| compound | system | theory | remark | reaction energy (each species adsorbed separately) [eV] |
|---|---|---|---|---|
| C6* (chain) → CCCCC* + C* on Mo(110) | chain-C6: a chain of bare carbon atoms | optB88-vdW//rev-vdW-DF2 | not checked against measurements | -0.03 |
| NH2NH* → NHNH* + H* on Cu(111) | - | RPBE//rev-vdW-DF2 | not checked against measurements | 0.76 |